Computed values

Ru(0001) (clean surface), surface Ru atom (bonded to 9 Ru, and to O of the adsorbate; level with the adsorbate-free surface's top heavy atom; one of 2 alike) beside intact adsorbed CF3COOH, adsorbate coverage of 0.99 per nm²; r2SCAN on r2SCAN+rVV10 geometries; Bader charge on Ru in the ground state 0.14 e; q_Bader(Ru) with the core hole (hole charge included) -0.15 e; full span of initial-state Ru 3d5/2 XPS shifts within the set of like atoms (highest − lowest) 0.09 eV